First-principles data

Formula & Space group & System & Theory & Remark & Result \\
\hline
gas-phase reaction Pd(OAc)2 → Pd(OAc) + OAc & - & - & r²SCAN-D4//PBE0-D3(BJ) & not checked against measurements & BDE at 298 K 345.0 kJ mol⁻¹ \\
XeF$_2$ on unpassivated, bare Co(0001) & - & coverage 1.19 per nm², reacted: split into Xe (unbound) and 2 × F (on Co), 2 Xe-F bonds opened & r²SCAN+rVV10 & - & summed Bader charge over the original adsorbate atoms -1.40 e; Δφ upon adsorption -0.16 eV; adsorbate spin magnetic moment from Hirshfeld partitioning (absolute value) 0.20 Bohr magnetons \\
amorphous ternary oxide containing indium and gallium in a mole ratio of 1 to 5 & - & Ga atom (bonded to 5 O; to 4 O without the defect; 2.39 Å from the defect) at interstitial H (charge -1; as a hydroxyl; nearest metals Ga at 2.4 Å, Ga at 2.7 Å, In at 2.7 Å, Ga at 2.9 Å and Ga at 3.6 Å) & r²SCAN & such values missed their lab check; a learned potential made the glass; metals trap two of the electrons, and in HSE06 such forms are almost never as stable as charge +1; includes a lasting rearrangement of the glass & C_Q(⁷¹Ga) -8.1 MHz; asymmetry parameter η of the electric field gradient tensor 0.13 \\
an isolated pair of neutral He and Sn atoms & - & lowest electronic state found, relative to the separate atoms & scalar-relativistic MP2 & not checked against measurements & two-body interaction energy at 0.8 Å separation 55.66 eV; two-body interaction energy at 0.9 Å separation 35.57 eV; two-body interaction energy at 1 Å separation 22.79 eV; two-body interaction energy at 1.1 Å separation 14.71 eV; two-body interaction energy at 1.2 Å separation 9.595 eV; two-body interaction energy at 1.3 Å separation 6.343 eV \\
amorphous SiO2 with 4.1 OH per nm² & - & reaction [C2H3O2]* + Hf(OtBu)4 → OtBu* + [C2H3O2]Hf(OtBu)3 (Hf(OtBu)4 = tetrakis(tert-butoxo)hafnium) at a full inhibitor layer of acetic acid (bound by AcOH + OH* → C2H3O2* + H2O; 3.4 per nm²), less one molecule per cell,, 1.45 nm² cell, gas at 10 Pa & transition-state theory on ωB97M-V//r²SCAN+rVV10 & not checked against measurements; one patch of a glass that a learned potential made; the slab has a lower form; with estimated vibrations & log10 of the net rate per site in s⁻¹ at 150 °C, for this reaction in the absence of competing ones -0.8; log10 of the net rate per site in s⁻¹ at 250 °C, for this reaction in the absence of competing ones -1.8; log10 of the net rate per site in s⁻¹ at 350 °C, for this reaction in the absence of competing ones -2.5 \\
the gas-phase dissociative electron attachment e⁻ + C2H3Cl → C2H3 + Cl⁻ & - & parent molecule: chloroethylene & ωB97M-V//ωB97X-D3(BJ) & not checked against measurements & thermodynamic energy threshold E$_{thr}$ at 0 K 0.48 eV \\
In-doped ZnO (P63mc, 2.08% of Zn sites substituted, 8.8×10²⁰ cm⁻³) & - & periodic array of neutral dopants, at the undoped r2SCAN lattice, no spin-orbit coupling & r²SCAN & the same calculation in HSE06 missed its lab check & ε$_F$ − ε$_v$ 2.173 eV; increase in the optical absorption threshold energy 1.057 eV; conduction-electron optical mass m$_{opt}$ 0.444 mₑ; ω$_p$ (unscreened) 1.65 eV \\
polar orthorhombic hafnium oxide & Pca2$_1$ & point defect H$_\text{O}$, on the 4a site with 4 Hf + 3 O neighbours at a mean 2.33 Å, with the pure elements as reservoirs & HSE & not checked against measurements & formation energy for E$_F$ in the middle of the band gap 4.16 eV; ground-state defect charge for E$_F$ − E$_V$ = E$_g$/2 1 e; formation energy at the VBM for charge state +1 1.12 eV; formation energy at the VBM for charge state -1 11.04 eV \\
a free-standing (001) film of 6 cation layers cut from polar orthorhombic (Pca21) Hf0.5Zr0.5O2 & - & polar axis c, Hf and Zr in alternate planes, with 2 HF taken up on each face per 26 Å² cell, faces named by its polarization as cut & LDA on r²SCAN+rVV10 geometries & not checked against measurements; the film left that phase as it relaxed, and what it became depends on the search & surface excess energy per unit area relative to the parent crystal and gaseous HF at 0 K, averaged over both sides -1.293 J m⁻²; excess energy over the bulk monoclinic (P21/c) polymorph and free HF molecules at 0 K -311.7 meV per cation \\
layered hexagonal Al$_{0.67}$Sc$_{0.33}$N alloyed with In (16.7% of the cation sublattice), flat layers imposed & - & stress-free, one quasi-random Al24Sc16In8N48 cell & r²SCAN+rVV10 & - & mean net Bader charge of Al 2.50 e; mean net Bader charge of Sc 1.89 e; mean net Bader charge of In 1.60 e; mean net Bader charge of N -2.15 e \\
sublimation Ti2(C10H15N)2(NMe2)4(s) → Ti2(C10H15N)2(NMe2)4(g) (C10H15N has SMILES [N-2]C12CC3CC(CC(C3)C1)C2) & - & molecular crystal, space group P21/c, 2 formula units per primitive cell & PBE0-D4//rev-vdW-DF2 & the same calculation in rev-vdW-DF2 missed its lab check on differences between like compounds & static sublimation energy without vibrational contributions 143.0 kJ mol⁻¹; molar enthalpy of sublimation at T = 298 K, taken as the electronic sublimation energy minus 2RT 138.1 kJ mol⁻¹; D4 term of the sublimation energy excluding zero-point and thermal effects 168.8 kJ mol⁻¹ \\
C in place of one Ni atom 0.7 Å below the Si-terminated NiSi2(111) surface & - & C relaxes off the site & rev-vdW-DF2 & this method missed its lab check on pure metals & C-for-Ni replacement energy (reservoirs: gaseous CH$_4$ minus 2 H$_2$, ferromagnetic bulk Ni) 4.77 eV \\
bare Mo(110) & - & butanethiol adsorbed, 1.12 nm² cell & transition-state theory on rev-vdW-DF2//r²SCAN+rVV10 & this method missed its lab check on desorption & Arrhenius desorption activation energy of the intact molecule at 250 °C 1.78 eV; 150 °C rate constant for desorption as the intact molecule, as log10(k/s⁻¹) -3.1; 250 °C rate constant for desorption as the intact molecule, as log10(k/s⁻¹) 1.0; 350 °C rate constant for desorption as the intact molecule, as log10(k/s⁻¹) 3.7; 450 °C rate constant for desorption as the intact molecule, as log10(k/s⁻¹) 5.7 \\
gaseous SnMeEt & - & name: ethyl(methyl)tin & ωB97X-D3(BJ) & - & zero-point vibrational energy (ZPVE) 2.701 eV \\
adsorbate-free W(110) & - & C atom (in CH3; bonded to 3 H, and to 3 W of the surface) of reacted SiMe3(NHSiMe3) (split into C5H16NSi2 (on W) and CH3 (on W)), coverage 0.88 per nm² & PBEsol ΔSCF on r²SCAN+rVV10 geometries & not checked against measurements; other products may be lower & core-level C 1s binding-energy shift (relative to C bonded to 3 H and Si in gaseous SiMe3(NHSiMe3), after adding the adsorbate-free surface's work function) -0.25 eV \\
the reaction SiHF2* → SiHF* + F* on Co/Si-terminated CoSi(100) & - & - & rev-vdW-DF2 & not checked against measurements & energy of reaction with all species adsorbed separately 0.57 eV \\
atomic I adsorbed on Si-terminated C49-TiSi2(021) (axes a < c < b) & - & - & rev-vdW-DF2 & this method missed its lab check on binding energies & harmonic ΔG$_{ads}$ at 200 °C, 10 Pa -1.81 eV; harmonic ΔG$_{ads}$ at 300 °C, 10 Pa -1.61 eV; harmonic ΔG$_{ads}$ at 400 °C, 10 Pa -1.40 eV \\
wet-etch step in which aqueous H$_3$O⁺ hydrolyzes the Si-C bond of a Si(OH)$_3$-CH$_2$SiH$_3$ cluster representing SiC or SiCO & - & 3 further explicit waters, etchant at 1 mol/L, dissociative path & ωB97M-V/C-PCM//B3LYP-D4 & this method missed its lab check; probably too high, as the hydronium must stay beside the bond & ΔG$_{RC}$ relative to isolated reactants (T = 25 °C) 25.5 kJ mol⁻¹; relative Gibbs free energy of transition state 1 (H transfer, 25 °C, separated reactants = 0) 160.1 kJ mol⁻¹; G(INT1) − G(separated reactants) at 25 °C with the bond intact 136.6 kJ mol⁻¹; ΔG‡(TS2) with respect to the separated reactants for Si–C scission with H transfer at 25 °C 149.6 kJ mol⁻¹; second-intermediate free energy ΔG measured from the separate reactants at 25 °C (bond ruptured, nothing bound in its place) 136.0 kJ mol⁻¹; Gibbs energy of the third intermediate relative to the separated reactants (with the bond broken and nothing in its place, 25 °C) 112.1 kJ/mol \\
Si cluster model Si(SiH$_3$)$_2$F-H undergoing Si-H oxidation by aqueous HO$_2$⁻ & - & 3 further explicit waters, etchant at 1 mol/L, multistep oxidation & ωB97M-V/SMD//B3LYP-D4 & this method missed its lab check; no saddle was found, so a constrained structure stands in for it & Gibbs energy of activation Δ‡G for TS1 measured from the isolated reactants (formation of the Si-O bond, 25 °C) 16.2 kJ mol⁻¹ \\
am-Al$_2$O$_3$ with a surface F concentration of 7.2 at./nm² & - & surface Al atom (bonded to 2 F and O, and to 2 F of the adsorbate; level with the adsorbate-free surface's top heavy atom) beside reacted MoF6 (turned into F6MoO (with O from the slab, on Al)), coverage 0.90 per nm² & HSE06 ΔSCF on r²SCAN+rVV10 geometries & its lab check passed, but had no case like this; one small patch, and a learned potential made the glass; the surface is metastable, as it has a lower form; other products may be lower & ΔBE(Al 2p3/2) vs. the substrate peak 0.64 eV \\
underdense amorphous InGaZnO$_4$ of density 5.24 g/cm³ & - & Zn atom (neighbours O at 1.98, 1.99 and 2.01 Å; H at 1.73 Å; nearest metal Ga at 3.13 Å; 1.73 Å from the defect) at interstitial H (charge -1; as H on metal; nearest metals Zn at 1.7 Å, Zn at 1.8 Å, Zn at 3.5 Å, Ga at 3.6 Å and In at 3.7 Å) & HSE06 ΔSCF on r²SCAN geometries & not checked against measurements; a learned potential made the glass; usually not the lowest form at this charge; includes a lasting rearrangement of the glass; without the cell's charged background, about 0.2 eV higher per unit of positive charge & Zn 2p chemical shift in binding energy, referenced to the average of all Zn sites in the defect-free film -0.58 eV \\
the transition state of the gas-phase ligand exchange Co(CH2CHCH2)(CO)3 + Zn(C2H5)2 → Co(C2H5)(CO)3 + Zn(CH2CHCH2)(C2H5) & - & singlet path & ωB97X-D3(BJ) & - & incipient Zn–C bond distance 2.38 angstrom; Zn–C Mayer bond order (forming bond) 0.43 \\
zinc blende GeSi & F$\bar{4}$3m & point defect F$_\text{i}$, an ordered alloy, net spin 0 μB at charge +1 and 1 μB at charge 0 & DD-r²SCAN & the same atoms are lower as another defect; one charge is never the lowest (negative U); such values missed their lab check & PL band width W(0 K) for electron capture by the +1 state 0.09 eV; PL band width W(0 K) for hole capture by the 0 state 0.17 eV \\
lone Ru atom adsorbed on Ti(0001) with both in-plane lattice constants expanded by 3% & - & - & r²SCAN+rVV10 & not checked against measurements & ΔE$_{hop}$, easy direction 0.194 eV \\
clean copper (111) surface & - & reaction BuCN → C5H8N* + H* (by C-H scission; BuCN = pentanenitrile), 0.88 nm² cell & rev-vdW-DF2//r²SCAN+rVV10 & r2SCAN+rVV10 missed its lab check on barriers & E$_{TS}$ − E$_{IS}$, with the adsorbed state as initial state (IS) 1.27 eV; transition-state energy relative to the separated reactants 0.56 eV \\
TS2 for cleavage of the Si–O bond of the SiO$_2$ model cluster Si(OH)$_3$-OSiH$_3$ by HF in water & - & 2 further explicit waters, etchant at 1 mol/L, associative path; at this point: H transfer & ωB97M-V/SMD//B3LYP-D4 & - & WBI(Si–O_leaving) 0.45; IAO partial charge of the central Si 1.91 e; leaving-oxygen IAO charge -0.93 e \\
unmodified AlN (10$\bar{1}$0) surface & - & ordered monolayer of the thiol C18H38S (R-SH → RS* + H*, R = octadecyl, H* on a surface anion), 4.32 molecules per nm², 2 per cell & optB88-vdW on rev-vdW-DF2 geometries & this kind of calculation missed its lab check; such changes were mostly too negative & coating-induced work function change Δφ from the vacuum level shift under flat-band conditions -0.48 eV \\
CH$_3$C(CH$_2$)N_ads → CH$_2$C(CH$_2$)N_ads + H_ads on silicon-terminated TaSi$_2$(10$\bar{1}$2) & - & - & r²SCAN+rVV10//rev-vdW-DF2 & the same calculation in rev-vdW-DF2 missed its lab check; the surface itself rearranges & activation energy from the adsorbed reactant 1.43 eV \\
h-boron nitride & P6$_3$/mmc & point defect Pt$_\text{B}$, in the growth that favours it most, with chemical potentials relative to the elements of 0 eV for Pt and -1.77 eV for B & r²SCAN+rVV10 with HSE06 band edges & not converged with the cell's size; an unsure finite-size correction; not checked against measurements & formation energy at the VBM for charge state +2 5.72 eV; formation energy at the VBM for charge state -3 20.03 eV \\
Ge$_4$Y$_3$ & Cmcm & r2SCAN structure, axes a < b < c & HSE06 + Boltzmann transport with a constant mean free path & the same calculation in r2SCAN missed its lab check & normal Hall coefficient at 295 K (low field along a, negative for n-type conduction) 2.03 ×10⁻¹⁰ m³/C; initial slope dρ_H/dB of the ordinary Hall resistivity for B ∥ b at 295 K (negative if electron-like) 11.6 ×10⁻¹⁰ m³/C; R$_H$ (ordinary, B → 0, B ∥ c, T = 295 K, negative if electron-like) 6.87 ×10⁻¹⁰ m³/C; orientationally averaged weak-field ordinary Hall coefficient at 295 K 6.84 ×10⁻¹⁰ m³/C \\
4H-silicon carbide & P6$_3$mc & N$_\text{C}$-O$_\text{i}$ complex, 4H polytype, charge 0, spin 1/2, on the quasi-cubic site of C, about Cs symmetry, nucleus: O with 1 C at 1.41 Å and 2 Si at 1.62 to 2.07 Å, part of the defect, 1.62 Å from the atom with the most spin & r²SCAN on HSE06 geometries & this charge is never the stable one & ¹⁷O quadrupole coupling constant -8.76 MHz; Voronoi atomic spin population ρ 0.005 electrons \\
the aqueous cleavage of the Si-O bond of SiF3-OSO2OH (a cluster model of SiO2 in sulfuric acid) by H3PO4 & - & 3 further explicit waters, etchant at 1 mol/L, associative path & ωB97M-V/SMD//B3LYP-D4 & this method missed its lab check & ΔG‡ at 25 °C (maximum rise in G from the reactants or any prior minimum) 37.3 kJ mol⁻¹; base-10 logarithm of the per-bond Eyring rate in s⁻¹ at 25 °C and an etchant concentration of 1 mol L⁻¹ 6.3 \\